Computed values

Within r²SCAN+U+rVV10, CuMoTeO$_{6}$ [P$\bar{4}$2$_{1}$m, tetragonal] is found to have a mean local plus induced spin moment per Cu atom of 1 μ_B.
Li$_{2}$Mn$_{3}$SbO$_{8}$ [C2/m, monoclinic] was studied in r²SCAN+U, where its convex hull distance ΔE$_{hull}$ equals 29 meV/atom, its mass per unit volume equals 4.63 g/cm^3 and its SOC-corrected formation energy equals -2.017 eV/atom.
HfPS [Immm, orthorhombic] was studied in r2SCAN, where its lightness (L*) equals 65, its CIELAB a* equals -1, its CIELAB yellow-blue coordinate b* equals -8 and its C* (CIELAB color) equals 8.
Within r2SCAN, ordered Cd$_{0.5}$Zn$_{0.5}$O [Pna2$_{1}$, orthorhombic] is found to have a formation enthalpy of -1.41 eV/atom.